Simulation summary

At the optB88-vdW//rev-vdW-DF2 level, *CH3C(CH)C(CH2)(CH3)O + *O → *CH3C(C)C(CH2)(CH3)O + *OH on Ru(0001) (remark: the same calculation in rev-vdW-DF2 missed its lab check) shows an activation barrier from reactants adsorbed at infinite separation of 1.39 eV.

According to optB88-vdW//rev-vdW-DF2, MoO2Br2(a) + AlH3(a) → AlH3Br(a) + MoO2Br(a) on a Mo(110) surface (remark: the same calculation in rev-vdW-DF2 missed its lab check; the path may rise further; only an estimate, as no saddle converged) has an activation barrier from reactants adsorbed at infinite separation of 0.83 eV.

According to RPBE//rev-vdW-DF2, *CCHCHCCHCHCH2CO + *O → *CCHCHCCHCHCHCO + *OH on Rh(211) has an activation barrier from reactants adsorbed at infinite separation of 1.49 eV.

At the rev-vdW-DF2 level, the reaction Ir(EtCp)(cod)* + O* → Ir(cod)* + cyclo[C(CH2CH3)(O)CHCHCHCH]* on Ir(111) precovered with 5.0 O per nm² (1.61 nm² cell, cod: 1,5-cyclooctadiene) (remark: this method missed its lab check on clean surfaces' barriers; only an estimate, as no saddle converged; DFT didn't follow the whole path) shows an activation barrier from reactants adsorbed at infinite separation of 1.97 eV.